When an In atom (neighbours O at 2.02, 2.15, 2.17, 2.22 and 2.45 Å; H at 2.08 Å; nearest metal Ga at 2.97 Å; 2.08 Å from the defect) at interstitial H (charge 0; as H on metal; nearest metals Zn at 1.6 Å, In at 2.1 Å, Zn at 3.2 Å, In at 3.5 Å and Ga at 3.6 Å) in amorphous InGaZnO4 of low density (4.75 g/cm³) is calculated with DFT-r2SCAN (remark: a learned potential made the glass; the structure isn't a minimum in HSE06; this form is never the stable one in HSE06), the l = 0 component of the spin population in the atom's PAW augmentation sphere is -0.008 electrons, the p-orbital spin population in the atom's PAW sphere is 0.001 electrons and the d-orbital spin population in the atom's PAW sphere is 0.016 electrons.